CdZn<sub>5</sub>O<sub>6</sub> in C222, #21, neutral Zn vacancy (VZn) (site 2 of 3), 24-atom cell, from the pure elements
functional: LDA
remark: doubtful: it includes the strain energy of another functional's geometry
E<sub>form</sub>: 6.19 eV

BaIr<sub>4</sub>Ge<sub>6</sub> in I-42m, #121, neutral Ge vacancy (VGe) (site 1 of 2), 33-atom cell, from the pure elements
functional: r2SCAN
remark: doubtful
E<sub>form</sub>: 0.88 eV

Cu<sub>4</sub>MnSe<sub>4</sub> in I-42m, #121, neutral Cu self-interstitial (Cu<sub>i</sub>), 36-atom cell, from the pure elements
functional: r2SCAN
E<sub>form</sub>: 0.26 eV

RbBe<sub>4</sub>As<sub>3</sub> in P4/mmm, #123, neutral Be vacancy (VBe), 32-atom cell, from the pure elements
functional: OFR2
remark: doubtful: it includes the strain energy of another functional's geometry
E<sub>form</sub>: 1.01 eV

δ-lithium metaaluminate, neutral Al vacancy (VAl), 40-atom cell, from the pure elements
functional: AM05
remark: doubtful: it includes the strain energy of another functional's geometry
E<sub>form</sub>: 11.90 eV

Ca<sub>2</sub>Cu<sub>4</sub>ZnGe<sub>3</sub> in P-4m2, #115, neutral Ge on the Ca site (GeCa), 30-atom cell, from the pure elements
functional: r²SCAN+rVV10
E<sub>form</sub>: 3.36 eV

PtPdAgGa in P4mm, neutral Pt-on-Pd antisite, 32-atom cell, from the pure elements
functional: PET-OMAD-S (machine-learned potential)
E<sub>form</sub>: 0.10 eV

CdZn5SSe5 in Cm, neutral Zn vacancy (site 4 of 5), 36-atom cell, from the pure elements
functional: SevenNet-0 (machine-learned potential)
E<sub>form</sub>: 2.37 eV

Sc<sub>2</sub>NbB<sub>6</sub> in P6/mmm, #191, neutral Nb on the Sc site (NbSc), 27-atom cell, from the pure elements
functional: r2SCAN
E<sub>form</sub>: -0.04 eV

TiVSi<sub>4</sub> in C2/m, #12, neutral vanadium vacancy (Vac<sub>V</sub>), 36-atom cell, from the pure elements
functional: PBEsol
remark: doubtful: it relaxed to a cell whose proportions differ from the given one's by over 8%
E<sub>form</sub>: 1.49 eV

Cu<sub>3</sub>VS<sub>4</sub> in I-42m, #121, neutral vanadium vacancy (Vac<sub>V</sub>), 32-atom cell, from the pure elements
functional: revTPSS
remark: doubtful: it includes the strain energy of another functional's geometry
E<sub>form</sub>: 4.29 eV

cubic perovskite potassium copper trifluoride, neutral F vacancy (VF), 40-atom cell, from the pure elements
functional: r²SCAN+rVV10
E<sub>form</sub>: 3.37 eV

Zr3Co2Zn in P4/mmm, neutral N interstitial, 24-atom cell, from the pure elements
functional: r2SCAN
E<sub>form</sub>: -3.07 eV

Ga3Al2N2P3 in Cm, neutral Ga vacancy (site 2 of 3), 30-atom cell, from the pure elements
functional: AM05
remark: doubtful: it includes the strain energy of another functional's geometry
E<sub>form</sub>: 4.19 eV

Mn<sub>2</sub>Fe<sub>3</sub>Ni<sub>5</sub> in P2/m, #10, neutral Mn vacancy (VMn), 30-atom cell, from the pure elements
functional: SOGGA11
remark: doubtful: it includes the strain energy of another functional's geometry
E<sub>form</sub>: 0.43 eV

AgTlI<sub>2</sub> in I4/mcm, #140, neutral Li interstitial (Li<sub>i</sub>), 32-atom cell, from the pure elements
functional: PET-OMat-S (machine-learned potential)
E<sub>form</sub>: -0.99 eV

Cu<sub>2</sub>In<sub>2</sub>SiS<sub>6</sub> in Cc, #9, neutral Si vacancy (VSi), 44-atom cell, from the pure elements
functional: PET-MAD-S 1.6+D3(BJ) (machine-learned potential)
E<sub>form</sub>: 3.39 eV

BaSn<sub>2</sub>F<sub>5</sub>I in Pmma, #51, neutral F vacancy (VF) (site 2 of 3), 36-atom cell, from the pure elements
functional: AM05
remark: doubtful: it includes the strain energy of another functional's geometry
E<sub>form</sub>: 5.05 eV

AuAgIn in I4mm, #107, neutral In vacancy (VIn), 27-atom cell, from the pure elements
functional: PBEsol
E<sub>form</sub>: 0.96 eV

Ca<sub>2</sub>AuO<sub>2</sub>Br in R-3m, #166, neutral Au vacancy (VAu), 24-atom cell, from the pure elements
functional: PET-OMat-S (machine-learned potential)
E<sub>form</sub>: 1.40 eV

SrAg<sub>2</sub>S<sub>2</sub> in I4<sub>1</sub>/amd, #141, neutral Ag vacancy (VAg), 30-atom cell, from the pure elements
functional: HSE06
remark: doubtful: it includes the strain energy of another functional's geometry
E<sub>form</sub>: 1.85 eV

titanium monosilicide in Cmmm, #65, neutral Si vacancy (VSi), 32-atom cell, Ti-rich
functional: vdW-DF-cx
remark: doubtful: it includes the strain energy of another functional's geometry
E<sub>form</sub>: 0.97 eV

In<sub>8</sub>P<sub>3</sub>As<sub>5</sub> in R3m, #160, neutral As on the P site (AsP) (site 2 of 3), 48-atom cell, from the pure elements
functional: PBEsol
E<sub>form</sub>: 0.00 eV

InAl5Sb6 in Pm, neutral Sb vacancy (site 6 of 6), 48-atom cell, from the pure elements
functional: PET-OMat-S (machine-learned potential)
E<sub>form</sub>: 3.38 eV